{"formula": "Sc3NiGa3Ge2", "sg": "P-62m", "case": "(10-10) surface, 11.4 Å film", "xc": "hybrid DFT (HSE06)", "remark": "doubtful: it includes the strain energy of another functional's geometry", "surface energy σ [J/m^2]": 0.99}
{"formula": "Au5Cu", "sg": "P-62m", "case": "(10-10) surface, 17.0 Å film", "xc": "optB88-vdW", "remark": "doubtful: it includes the strain energy of another functional's geometry", "surface energy σ [J/m^2]": 1.21}